Calculated properties

sodium indium bismuth hydride NaInBiH [P6_3mc, hexagonal]
functional: TPSSh
calculated band gap: 0.48 eV

TaTi2C2 [P63/mmc]
functional: rSCAN
calculated band gap: 0.00 eV

Ga3PAs2 [P-3m1]
functional: DFT-HSE06
calculated band gap: 0.00 eV

platinum zinc antimonide Pt6ZnSb [P4/mmm, tetragonal]
functional: DFT-HSE06
calculated band gap: 0.00 eV

strontium calcium iron nitride SrCaFeN2 [C2/m, monoclinic], -0.75% uniaxial deformation along [100]
functional: DFT-PBEsol
calculated band gap: 0.36 eV

Y8C2BiAs3 [Amm2]
functional: r²SCAN+SOC
calculated band gap: 0.00 eV

lead mercury sulfide PbHg4S5 [I4/mmm, tetragonal], fixed PbCd4S5 cell
functional: DFT-HSE06
calculated band gap: 0.00 eV

magnesium aluminum telluride MgAl2Te4 [Ama2, orthorhombic]
functional: v2-sregTM
calculated band gap: 1.30 eV

Ba2GeSe4 [P2_1/m, monoclinic], (100)-plane biaxial strain: +1%
functional: DFT-HSE06
calculated band gap: 2.49 eV

ordered Ga0.5In0.5P0.75As0.25 [Cc, monoclinic]
functional: GW (G0W0@PBE)
calculated band gap: 1.20 eV

rubidium sodium cobalt hydride Rb2NaCoH6 [P-3m1, trigonal], [0001]–[1-100] shear strain: +2.4%
functional: DD-r²SCANH
calculated band gap: 6.14 eV

scandium copper oxide Sc3CuO [Cmcm, orthorhombic], 4.5 GPa
functional: SOGGA
calculated band gap: 0.00 eV

A15 V3Ir [Pm-3n, cubic], (110)-plane biaxial strain: -2.4%
functional: DFT-r2SCAN
calculated band gap: 0.00 eV
measured: unstrained V3Ir (A15, Pm-3n): band gap = 0 eV (a metal, no gap)

Sb2O2Se [Immm, orthorhombic]
functional: DFT-PBEsol
calculated band gap: 0.00 eV

intermetallic HfRhPb [Pnma, orthorhombic], +1.5% uniaxial deformation along [100]
functional: DFT-r2SCAN
calculated band gap: 0.00 eV

magnesium lanthanum nitride MgLa3N [Pmmm, orthorhombic], (010)-plane biaxial strain: -1%
functional: v2-sregTM
calculated band gap: 0.00 eV

vanadium triiodide [C2/m, monoclinic]
functional: r²SCAN+D3(BJ)
remark: doubtful
calculated band gap: 0.30 eV
measured: VI3 (phase not stated): band gap = 0.6 eV (bulk)

HfTi3Si2C6 [P3m1]
functional: DFT-HSE06
calculated band gap: 1.35 eV

C5FeO5 [C2/c], at 1 GPa
functional: HSE06+D3
calculated band gap: 4.82 eV

Hg3Zn5S6Se2 [P3m1], +0.8% biaxial strain in the (0001) plane
functional: AM05
remark: doubtful: the gap is so narrow that the bands may be crossed or inverted
calculated band gap: 0.05 eV

ZrSnSe2S2 [P-4, tetragonal], 3 GPa
functional: HSE06@PBE
calculated band gap: 1.86 eV

intermetallic Nb3Ta2Mo2 [R-3m, rhombohedral]
functional: DFT-HSE06
calculated band gap: 0.00 eV

CaY2Au2AgIn3 [Ima2]
functional: DFT-r2SCAN
calculated band gap: 0.00 eV

tungsten tantalum selenide WTa3Se8 [P-6m2, hexagonal]
functional: r²SCAN+D3(BJ)
calculated band gap: 0.00 eV